Simulation summary

rev-vdW-DF2 run on a-SiO2 surface at a coverage of 4.1 OH/nm², band of the Si-O stretch of OH bonded to Si (mixed with the motion of the slab's own bonds; one mode per cell) at the reacting site after the step O-H* + O-Hf(NEtMe)3* → (O)2Hf(NEtMe)2* + HNEtMe (earlier: Hf(NEtMe)4 binds at O-H and loses NEtMe as HNEtMe), 1.5 nm² cell (remark: such values missed their lab check in r2SCAN+rVV10; one small patch, and a learned potential made the glass; the product may have lower forms; less sure, as it couples to atoms that were held) finished: vibrational frequency in the harmonic approximation = 885 cm-1